| compound | case | method | nearest-neighbour Si–Al spacing (minimum) [Å] | nearest-neighbour Si–Sc spacing (minimum) [Å] | expansion normal to the boundary relative to the clean boundary [Å] |
|---|---|---|---|---|---|
| L12 Al3Sc Σ5 (310)[001] STGB containing Si substituted for Al | solute coverage of 1.89 nm⁻² | DFT-r2SCAN | 2.47 | 2.81 | -0.05 |